* NaBiF2Br2 (space group P4mm), neutral Br-on-Na antisite, under +2% of biaxial strain in the (001) plane, 24-atom cell, from the pure elements: PET-OMat-S (machine-learned potential) formation energy 5.3 eV
* NaTl, thin (110)-oriented layer, thickness ≈ 8 Å, Pb substituted for the outermost Na: DFT-LDA work function 4.1 eV
* ScBiSb₂Se₃Te₃, Pb dopant on a Sb site (PbSb) (next to 2 Se and 4 Te) in a sheet, 1 of 4 replaced: vdW-DF-cx (remark: doubtful) net spin moment of the cell 0.393 μB, largest spin moment on one atom 0.050 μB
* Be₄NiSi (space group F-43m), neutral Be on the Si site (BeSi), 24 atoms per supercell: r2SCAN meta-GGA (remark: doubtful: the average over energy may be far from the value at the Fermi level itself, and can even change the other way) density of states within about 0.4 eV of the Fermi level 0.216 states/eV per atom